First-principles data

ordered PbZr$_{0.5}$Ti$_{0.5}$O$_3$ (P4mm, #99) by PBEsol => energy relative to the I4mm structure -7.55 meV/atom